Relaxed structures from a DFT study of these cases:
- perovskite PbTiO3 with 2 Zr for Ti in 8 formula units; one quasi-random cell, stress-free
- perovskite PbZrO3; stress-free

They can include metastable forms, forms that only their symmetry keeps from distorting, and reference structures, such as a clean host or a free molecule. Many lattices were held, and may come from another functional. Learned potentials proposed many of the starting structures, and made any amorphous part.

A crystal, started in the perovskite structure (Pb4Ti3ZrO12), relaxed in PBEsol with the lattice free:
{"group": "P4mm", "cell": {"a": 7.845, "c": 4.274}, "sites": [["O", "1a", 0, 0, 0.004], ["O", "1b", 0.5, 0.5, 0.0403], ["O", "2c", 0, 0.5, 0.0424], ["O", "4e", 0, 0.2604, 0.5482], ["O", "4f", 0.2521, 0.5, 0.5406], ["Pb", "4d", 0.2547, 0.2547, 0.9092], ["Ti", "1b", 0.5, 0.5, 0.453], ["Ti", "2c", 0, 0.5, 0.4525], ["Zr", "1a", 0, 0, 0.4651]]}

A crystal, started in the perovskite structure (Pb4Ti3ZrO12), relaxed in r2SCAN+rVV10 with the lattice free:
{"group": "P4mm", "cell": {"a": 7.865, "c": 4.257}, "sites": [["O", "1a", 0, 0, 0.0027], ["O", "1b", 0.5, 0.5, 0.0392], ["O", "2c", 0, 0.5, 0.0412], ["O", "4e", 0, 0.2607, 0.547], ["O", "4f", 0.2523, 0.5, 0.5405], ["Pb", "4d", 0.2549, 0.2549, 0.911], ["Ti", "1b", 0.5, 0.5, 0.4537], ["Ti", "2c", 0, 0.5, 0.453], ["Zr", "1a", 0, 0, 0.4661]]}

A crystal, started in the perovskite structure (Pb4Ti3ZrO12), relaxed in LDA with the lattice free:
{"group": "P4mm", "cell": {"a": 7.799, "c": 4.177}, "sites": [["O", "1a", 0, 0, 0.9995], ["O", "1b", 0.5, 0.5, 0.0324], ["O", "2c", 0, 0.5, 0.0349], ["O", "4e", 0, 0.2607, 0.5475], ["O", "4f", 0.2522, 0.5, 0.5384], ["Pb", "4d", 0.2551, 0.2551, 0.9153], ["Ti", "1b", 0.5, 0.5, 0.4562], ["Ti", "2c", 0, 0.5, 0.4555], ["Zr", "1a", 0, 0, 0.47]]}
